Calculated properties

NaNbTeS [R3m]; r²SCAN; average volume per atom: 21.4 A^3/atom
PbBa [No. 63]; PBEsol with the coupling to phonons, with spin-orbit coupling; Sommerfeld coefficient with SOC: 2.21 mJ/(mol K²)
K2Se [No. 62]; r²SCAN; D_calc: 2.55 g/cc; decomposition energy (negative if stable): 15 meV atom⁻¹; E_coh: 2.69 eV atom⁻¹; vs experimental value: K2Se (Fm-3m): density = 2.29 g/cm³, cohesive energy = 175 kcal/mol (298 K)
Sr4IrPt3 [Pmma]; r2SCAN+rVV10; net magnetic moment μ: 0.00 μ_B/atom